DFT results

Task: estimate the r2SCAN+rVV10 result for La2AsSb in P6_3/mmc.
Answer: E_form -1.6 eV atom⁻¹

Task: estimate the r2SCAN result for YLu3S3O4 in Amm2.
Answer: calculated energy band gap 2.3 eV